Au4Ag2LiCd2 (Cm) by LDA (remark: doubtful: it includes the strain energy of another functional's geometry) -> alloy formation enthalpy from the C2/m parent compounds Au4Ag2Li3 and Au4Ag2Cd3 -9.458 meV atom⁻¹